Calculated properties

NO₃Sr₂Ta [No. 84]
functional: r2SCANh
total magnetic moment per atom: 0.0 μB/atom

copper manganese indium telluride CuMn₂InTe₄ [No. 121], double counting: following, kelvin: 600
functional: PBEsol+DMFT at 600 K, paramagnetic
calculated paramagnetic-phase band gap from dynamical mean-field theory: 0.9 eV
maximum single-axis long-lived local moment of the paramagnetic phase from DMFT: 4.8 Bohr magnetons
largest equal-time local moment ⟨m_z²⟩^(1/2) from dynamical mean-field theory (DMFT): 4.79 Bohr magnetons

cesium scandium titanium oxide CsScTiO₄ [No. 11]
functional: r2SCAN+rVV10
formation energy from the elements: -3.3 eV per atom

uranium silicide USi [No. 74], spin polarisation off
functional: DFT (r2SCAN)
crystal density: 12.28 g/cc
cohesive energy per atom: 5.44 eV per atom
electronic density of states at the Fermi level N(E_F): 1.273 per eV per atom
expt.: USi (orthorhombic, Pnma): density = 10.4 g/cm³ (theoretical density)